Computed values

According to EAM (force field), monoclinic Co4Ni3Pd (P2/m) has a frequency of the lowest Γ-point optical mode (negative values denote imaginary frequencies) of 77.59 1/cm.
At the rVV10 level, orthorhombic CoTaTe5 (Cmcm) shows a frequency of the lowest Γ-point optical mode (negative values denote imaginary frequencies) of 30.81 1/cm.